We ran DFT-r2SCAN on Ga2CuLaIn in I-4m2, No. 119 and found that its energy of formation is -0.52 eV per atom. When ordered Al0.25Sc0.25In0.5N in Cm, No. 8 is calculated with vdW-DF2 (remark: doubtful: it includes the strain energy of another functional's geometry), the energy of formation is -0.58 eV per atom. We ran rev-vdW-DF2 on LuTaGe4 in Amm2 (remark: doubtful: it includes the strain energy of another functional's geometry) and found that its energy of formation is -0.35 eV per atom. We ran r2SCAN+D3(BJ)-ATM on HfZnO3 in R-3, No. 148 and found that its energy of formation is -2.84 eV per atom. We ran DFT-r2SCAN on Ag2CaS2 in P-3m1, No. 164 and found that its energy of formation is -1.05 eV per atom. When LiAlC in F-43m is calculated with PET-OMat-S (machine-learned potential), the energy of formation is -0.16 eV per atom. When chalcopyrite BeSiN2 in I-42d is calculated with SCAN, the energy of formation is -1.46 eV per atom. We ran DFT-HSE06 on V5Ga in Cmmm and found that its energy of formation is -0.20 eV per atom. When In2Au in R-3m, No. 166 is calculated with DFT-PBEsol, the energy of formation is -0.06 eV per atom. Experiment gives In2Au (Fm-3m) a formation enthalpy of -18 kcal/mol (298.15 K). When Sr4Ba3O7 in Immm, No. 71 is calculated with optB88-vdW (remark: doubtful: it includes the strain energy of another functional's geometry), the energy of formation is -3.08 eV per atom. When VNb3Ta2C6 in P3m1, No. 156 is calculated with SCAN (remark: doubtful: it includes the strain energy of another functional's geometry), the energy of formation is -0.61 eV per atom. When Rh2BaGe2 in I4/mmm, No. 139 is calculated with DFT-PBEsol, the energy of formation is -0.77 eV per atom.